First-principles data

Hf2Cu2Ga3 (space group No. 139)
functional: DFT-r2SCAN
theoretical density: 10.53 g/cm³
ΔE vs. competing phases: 133 meV per atom
E_coh per atom: 4.45 eV atom⁻¹
DOS at EF: 0.34 per eV per atom

Cd4TeS3 (space group R3m)
functional: r²SCAN+rVV10
bulk modulus: 56 GPa

LaAuZnP2 (space group P3m1)
functional: DFT-r2SCAN
net magnetic moment μ: 0.00 μ_B/atom

CrB-type VB (space group Cmcm)
functional: r²SCAN+rVV10
bulk modulus: 292 GPa

Na2UTiO6 (space group R3)
functional: HSEsol
computed VBM–CBM gap: 4.19 eV

LaLuO3 (space group Pnma)
functional: r²SCAN, of the electrons alone, at long wavelengths
n_max − n_min: 0.054
refractive index: 2.085

V64Al31SnC32 (space group No. 187)
functional: DFT-r2SCAN
net magnetic moment μ: 0.00 μ_B/atom

o-LuMnO3
functional: r²SCAN+U
net magnetic moment μ: 0.80 μ_B/atom